DFT results

Task: estimate the PBEsol result for LaAlNb2O8 [P2] (remark: doubtful).
Answer: electron effective mass 4.70 electron masses

Q: What does SOGGA give for the (110) surface of Sr4ZnIn3 [P4/mmm] (5.6 Å film) (remark: doubtful)?
A: The density of states within about 0.2 eV of the Fermi level is 0.809 states/eV per atom.

Task: estimate the r2SCAN result for the (001) surface plane of BCrW [Pnma] (t$_{film}$ = 10.6 Å).
Answer: density of states within about 0.2 eV of the Fermi level 0.613 states/eV per atom

Q: What does OFR2 give for W substituting for Sc (15-fold site) in Sc$_5$Si$_3$ [P6$_3$/mcm] (1/30 substitution) (remark: doubtful: it includes the strain energy of another functional's geometry)?
A: The substitution energy is 1.87 eV.